compound; case; theory; remark; thermodynamic charge transition level ε(+2/0) referenced to the InP valence band maximum [eV]
P substituting for In near the interface of Al2O3 with In-terminated InP(001); at 3.0 Å into InP off interface 1, the cation-terminated InP (001) upper face bordering Al2O3, with bonds to 4 P; TASK; "one site in one model; includes a wider rearrangement of the stack; not converged with the cell's size; the same calculation in HSE06 missed its lab check"; 0.44